Calculations on gallium-site tin in AgCu$_{2}$GaS$_{4}$ [I-42m] (sublattice concentration 1/4) with PBEsol yield a near-Fermi-level density of states (DOS, window half-width ≈ 0.4 eV) of 0.568 states/eV per atom.
Calculations on Co$_{10}$InRh$_{3}$Ni$_{2}$ [Pm] with PBEsol yield a near-Fermi-level density of states (DOS, window half-width ≈ 0.4 eV) of 1.212 states/eV per atom, a spin polarization near E$_{F}$ of -44.43 %, a largest atomic spin magnetic moment of 1.827 μB and an enthalpy of mixing ΔH$_{mix}$ from the R3m end members Co$_{5}$In$_{2}$Ni and Co$_{5}$Rh$_{2}$Ni of -47.96 meV per atom.
Calculations on a neutral yttrium-on-hafnium antisite in YHfSb [P4/nmm] (24-atom supercell) with MS-B86bl yield a near-Fermi-level density of states (DOS, window half-width ≈ 0.4 eV) of 0.759 states/eV per atom.
Calculations on arsenic-site indium in Cu$_{3}$AsS$_{4}$ [P-43m] (sublattice concentration 1/4) with OFR2 yield a near-Fermi-level density of states (DOS, window half-width ≈ 0.4 eV) of 0.442 states/eV per atom.
Calculations on beta-Ti3Au [Pm-3n] with r2SCAN yield a near-Fermi-level density of states (DOS, window half-width ≈ 0.4 eV) of 0.994 states/eV per atom.
Calculations on aluminum-site thallium in Ca$_{2}$Ni$_{3}$AlSi$_{4}$ [P-4m2] (sublattice concentration 1/4) with r2SCAN yield a near-Fermi-level density of states (DOS, window half-width ≈ 0.4 eV) of 0.382 states/eV per atom.
Calculations on strontium-site lanthanum (next to 12 Al and 4 Sr) in ordered Sr$_{0.75}$Ca$_{0.25}$Al$_{2}$ [P3m1] (sublattice concentration 1/9) with HSE06 yield a near-Fermi-level density of states (DOS, window half-width ≈ 0.4 eV) of 0.411 states/eV per atom.
With HSE12s, we obtain for Sr$_{2}$Ga$_{3}$ [C2/c] a near-Fermi-level density of states (DOS, window half-width ≈ 0.4 eV) of 0.487 states/eV per atom.